Calculated properties

| Crystal | Space group | Case | Functional | Theoretical Eg (direct) [eV] |
|---|---|---|---|---|
| rocksalt barium telluride | Fm-3m, No. 225 | biaxial ε∥ = +2%, (110) plane | HSE06@PBE | 2.527 |